Crystal  Case  Theory  Remark  Hf effective coordination number  Average first-shell bond length of Hf [Å]  O effective coordination number  Average first-shell bond length of O [Å]
t-phase HfO$_{2}$ (space group P42/nmc)  epitaxially strained to the (101) plane of the polar phase at +3% biaxial strain, in its own lowest-energy orientation  r2SCAN+rVV10  the tetragonal cell is distorted, and is tetragonal only on average  6.4  2.126  3.3  2.131